Computed values

Compound, Symmetry, Case, Theory, Calculated lowest direct bandgap [eV]
Cd2GeSe4, I-42m, "+2.4% biaxial strain in the (001) plane, other dimensions held", DFT-HSE06, 2.233